Computed values

At the HSE06+D3(BJ) level, the (010) surface of SnGeN2 in Ima2 (7.7 Å film) shows an electron affinity of 2.98 eV.
According to PBEsol, Li2NbBiO6 in R-3, #148 has a total (electronic + ionic) dielectric constant of 38.7.
At the PBEsol level, A15 Ti3Ir in Pm-3n, #223 shows a density of states within about 0.4 eV of the Fermi energy of 1.332 states/eV per atom.
At the PBEsol level, the (11-20) surface of wurtzite CdSe in P63mc (4.3 Å film) shows an IP of 5.91 eV. Experimentally, CdSe (P63mc) has an ionisation energy of 6.65 eV.
At the EAM (force field) level, TaW2Mo2 in Fmm2, #42 shows a Voigt–Reuss–Hill shear modulus of 121.5 GPa and a modulus of elasticity (Hill average) of 316.6 GPa.
At the LDA level, TiFe in R-3m, #166 shows a density of states within about 0.4 eV of the Fermi energy of 0.422 states/eV per atom.
At the PBEsol level, O substituting for N in rock-salt TiN in Fm-3m (1 in 16) (remark: doubtful: it includes the strain energy of another functional's geometry) shows a substitution energy E_sub of -1.57 eV.
At the PBEsol level, CdSnP2 in P3m1, #156 shows an a-axis lattice constant of 4.151 Å, a unit-cell parameter c of 6.795 Å, a theoretical density of 4.800 g/cm³, an average nearest-neighbor distance of 2.503 Å and a shortest interatomic distance d_min of 2.454 Å. In experiments on CdSnP2 (chalcopyrite, I-42d), the density is 4.85 g/cm³ (298 K, X-ray).
According to PBE+D3(BJ), ordered BiSbS0.5Te2Se0.5 in Cm, #8 has an E_mix (ref. Bi2Sb2STe5 and Bi2Sb2SSe5, both C2/m) of -0.576 meV atom⁻¹.
According to LDA, the (001) Ru3Co surface in C2/m, #12 (9.1 Å thick film) (remark: doubtful: it includes the strain energy of another functional's geometry) has an E_surf of 3.68 J/m².
According to PBEsol, Mn replacing Ti in Hf2TiC3 in P-3m1, #164 (substituted fraction x = 1/4) has an a-axis lattice constant of 3.187 Å, a unit-cell parameter c of 7.733 Å, an avg. dopant–NN distance (6 neighbors) of 2.172 Å and a relative variation of the volume per atom of -1.098 %.
At the r2SCAN level, ordered Sn0.25Ge0.75 in P3m1, #156 shows a density of states within about 0.4 eV of the Fermi energy of 0.072 states/eV per atom.
According to rSCAN, a (001) film of HfTa2Ge2Si4 (about 13 Å thick (on the ordered crystal's own axes), with Ga for the outermost Si) has a vacuum work function of 4.17 eV.
According to rev-vdW-DF2, the (100) t-HfO2 surface (7.2 Å thick film) (remark: doubtful: it includes the strain energy of another functional's geometry) has an E_surf of 1.35 J/m².
At the PBEsol level, Sb replacing Ta (6-fold site) in Ta2NbN3 in P-62c, #190 (substituted fraction x = 1/12) shows a substitution energy E_sub of 6.64 eV.
According to HSE06@PBE, the (110) surface of Li2O in Fm-3m (4.9 Å film) has an IP of 5.99 eV.
At the PBEsol+D3(BJ) level, a nanosheet of CuI in P3m1, #156 (2 layers thick) shows an IP of 4.66 eV. When CuI (F-43m) is measured, the ionisation energy is 5.2 eV.
At the PBE level, CuSi2P3 in P3m1, #156 shows a cell volume per atom of 18.5 Å3/atom.
At the LAK level, neutral Cd on the Zn site in ordered Cd0.25Mg0.25Zn0.5Se in P-42m, #111 (32-atom simulation cell) shows a calculated largest energy gap near the Fermi level of 2.154 eV and a calculated gap between the highest occupied and lowest unoccupied levels of 2.154 eV.
At the PBE+D3(BJ) level, CdI2-type MgI2 in P-3m1, #164 shows a hole conductivity effective mass (directional harmonic mean) of 0.680 m0.
At the PBE0@PBE level, ilmenite NaSbO3 in R-3 shows a calculated band-gap energy of 5.03 eV. Experimentally, it has a band gap of 3.6 eV (ilmenite).
According to optB88-vdW, the (010) Sc4AlInN6 surface in Pmmn, #59 (14.2 Å thick film) has an electron affinity of 3.11 eV.
According to LAK, HfSnS4 in Imma, #74 (remark: doubtful: it includes the strain energy of another functional's geometry) has a heat of formation of -1.13 eV per atom.
At the PBEsol level, GaAlInN3 in P3m1, #156 shows a cell volume per atom of 10.1 Å3/atom.
At the PBE level, the (111) Cu surface in Fm-3m, #225 (8.3 Å thick film) shows a density of states within about 0.2 eV of the Fermi energy of 0.343 states/eV per atom.
At the MACE-MPA-0 (machine-learned potential) level, TaNbCN in P3m1 shows a Voigt–Reuss–Hill shear modulus of 107.2 GPa, a modulus of elasticity (Hill average) of 286.2 GPa, a C11 of 481.3 GPa, a C12 of 205.9 GPa, a C13 of 162.2 GPa and a C33 of 571.9 GPa.
At the PBEsol level, the (010) InSc2BN4 surface in Cm, #8 (3.4 Å thick film) (remark: doubtful: the cells may differ in a second way, such as a distortion that only some of them made, so their differences needn't come from the stated change) shows an electron affinity of 3.47 eV.
At the LDA level, a nanosheet of ordered In0.5Ga0.5Te0.5Se0.5 (remark: doubtful) shows an IP of 5.55 eV.
At the Stillinger-Weber (force field) level, ordered Hg0.4Zn0.6S in R3m, #160 (remark: without LO-TO splitting) shows a top zone-centre optical mode of 455 1/cm.
According to r2SCAN, a sheet of Ga8TeSe3S4 has an average nearest-neighbor distance of 2.386 Å, a separation of the outermost nuclei along the surface normal of 5.074 Å, an a-axis lattice constant of 7.459 Å, a lattice parameter b of 12.89 Å, an average bond length from Se to its 3 closest atoms of 2.461 Å and an average bond length from Te to its 3 closest atoms of 2.622 Å.
According to PBEsol, InAl2As3 in P3m1, #156 has an a-axis lattice constant of 4.111 Å, a unit-cell parameter c of 10.08 Å, a theoretical density of 4.428 g/cm³, an average nearest-neighbor distance of 2.482 Å and a shortest interatomic distance d_min of 2.445 Å.
According to PBEsol, the (100) surface of Ga2Al3Sb5 in C2 (19.4 Å film) has an average nearest-neighbor distance of 2.660 Å, a separation of the film's two opposite outermost atomic planes of 18.25 Å and a shortest interatomic distance d_min of 2.616 Å.